Calculations on ferrous hydroxychloride(11-1) surface (C2/m, #12) (Cl-terminated, with OH beneath and, on the other side, O2H2-terminated, with 2 Fe beneath) with r2SCAN+U yield a surface energy averaged over both terminations of 0.41 J m⁻² and an average of the principal surface stresses (mean of both faces, tension positive) of 0.6 N/m.

Calculations on Y2RhSi3(10-10) surface (P63/mmc, #194) (terminated by 2 Y, with Y beneath and, on the other side, Y-terminated, with 4 Si beneath) with r²SCAN yield a surface energy averaged over both terminations of 1.88 J m⁻² and an average of the principal surface stresses (mean of both faces, tension positive) of 0.6 N/m.

With r²SCAN, we obtain for HfPdGa(10-10) surface (P-62c, #190) (terminated by half a layer of Ga, with 2 Pd beneath and, on the other side, terminated by half a layer of Ga, with Hf beneath) a surface energy averaged over both terminations of 1.97 J m⁻² and an average of the principal surface stresses (mean of both faces, tension positive) of 1.6 N/m.

With r²SCAN, we obtain for BaPdAuIn2(001) surface (P4/nmm, #129) (terminated by half a layer of Ba, with In beneath and, on the other side, terminated by half a layer of Ba, with Au beneath) a surface energy averaged over both terminations of 0.78 J m⁻² and an average of the principal surface stresses (mean of both faces, tension positive) of 0.4 N/m.

With r²SCAN, we obtain for the (001) surface of ZnAl2Se3S (P1) (ending in half a plane of Al over Se and, on the other side, ending in half a plane of Al over 2 Se) a surface energy averaged over both terminations of 0.80 J m⁻², an energy of filled surface states above the top of the valence band of 1.45 eV, an energy separation of unfilled surface states below the conduction-band bottom of 0.45 eV and an average of the principal surface stresses (mean of both faces, tension positive) of -0.1 N/m.

Calculations on palladium cobaltate delafossite(0001) surface (O-terminated, with Co beneath and, on the other side, Pd-terminated, with O beneath) with r2SCAN+U yield a surface energy averaged over both terminations of 2.59 J m⁻² and an average of the principal surface stresses (mean of both faces, tension positive) of 1.7 N/m.

Calculations on TiW7(101) surface (P4/mmm, #123) (TiW-terminated, with 2 W beneath and, on the other side, terminated by 2 W, with 2 W and 2 W beneath) with r²SCAN yield a surface energy averaged over both terminations of 3.74 J m⁻² and an average of the principal surface stresses (mean of both faces, tension positive) of 1.9 N/m.

With r²SCAN, we obtain for the (110) surface of Mg4CuGa (I422) (ending in Mg over CuGa and, on the other side, ending in 2 Mg over Mg) a surface energy averaged over both terminations of 0.85 J m⁻² and an average of the principal surface stresses (mean of both faces, tension positive) of 1.0 N/m.